{"formula": "TaNb2B3O12", "sg": "I41/amd", "case": "temperature: 300", "xc": "DFT (r2SCAN)", "κph ∥ c (300 K, BTE, r2SCAN) [W m⁻¹ K⁻¹]": 35.43}
{"formula": "FeZn3", "sg": "P63/mmc", "xc": "DFT (r2SCAN)", "calculated band gap [eV]": 0.00}
{"formula": "Al₂NiDy₂Sr₄O₁₁", "sg": "#12", "xc": "first-order quasi-harmonic phonons in HSE06 (with r2SCAN's k-mesh correction)", "mean atomic volume at 300 K from the HSE06 hybrid functional with lattice vibrations included [Å³/atom]": 12.64, "fraction of the positive expansion contribution compensated by NTE modes (mode Grüneisen parameter γi < 0) at 300 K, calculated with HSE06 [%]": 0.00}
{"formula": "BiErO₄", "sg": "#13", "xc": "hybrid DFT (HSE06)", "remark": "4f levels left out", "calculated smallest direct band-gap energy Eg,dir [eV]": 2.18}
{"formula": "SbAsS₃", "sg": "#4", "xc": "r2SCAN+rVV10", "net magnetic moment μ [Bohr magnetons per atom]": 0.00}
{"formula": "Sc₂MgO₄(100)", "sg": "#227", "xc": "DFT (r2SCAN)", "surface energy [J m-2]": 1.30}
{"formula": "YInS2", "sg": "R-3m", "xc": "DFT (r2SCAN)", "E_f [eV/atom]": -1.63}
{"formula": "AlSn2NbO6", "sg": "R3", "case": "(0001) surface", "xc": "DFT (r2SCAN)", "surface energy [J m-2]": 0.03}
{"formula": "Ga₃Co₂Mn₅V₂", "sg": "#71", "xc": "DFT (r2SCAN)", "ρ_calc [g/cc]": 7.57, "E_hull (compound itself excluded from the hull) [meV per atom]": 45, "cohesive energy per atom [eV/atom]": 3.88, "density of states at the Fermi energy [per eV per atom]": 0.48}
{"formula": "Cs₅NiO₆", "sg": "#2", "xc": "r2SCAN+U", "volume per atom [Å³/atom]": 24.4}
{"formula": "CoHoCsSe₃", "sg": "#63", "xc": "r2SCAN+rVV10", "volume per atom [Å³/atom]": 29.0}
{"formula": "Sc₂Cu₂O₂SeS", "sg": "#99", "case": "temperature: 600, bands: hse06, doping: 21", "xc": "r2SCAN's bands fitted to HSE06's (with spin-orbit coupling)", "Eg used (HSE06+SOC, < 0 for band overlap) [eV]": 2.32}